Calculated properties

With Boltzmann equation in r2SCAN, we obtain for Ba4PdO6 in #167 a relative coherence contribution to the lattice thermal conductivity at 300 K (BTE, r2SCAN) of 10.81 %, a κph anisotropy (most conductive over least conductive direction) at T = 300 K in r2SCAN of 1.22, a lattice thermal conductivity along the least conductive direction at 300 K (r2SCAN) of 2.65 W m⁻¹ K⁻¹, a r2SCAN average phonon linewidth-to-frequency ratio at 300 K of 2.3 % and a κl,avg (300 K, phonon BTE, r2SCAN) of 2.85 W m⁻¹ K⁻¹. Calculations on orthorhombic Sr2Si in Pnma (temperature: 900, carriers: electrons, doping: 19) with DFT-r2SCAN yield a thermoelectric power factor (PF) anisotropy ratio, best/worst axis, with electron doping optimised for the best axis (AMSET, T = 900 K) of 1.8, a maximum figure of merit zT under electron doping at 900 K using an assumed lattice thermal conductivity of 0.44, a deformation potential Ξ of the conduction band of 2.9 eV, an optical dielectric constant (AMSET input) of 12.4, a relative permittivity εr (static, AMSET input) of 25.0 and an effective polar optical phonon energy of 25 meV.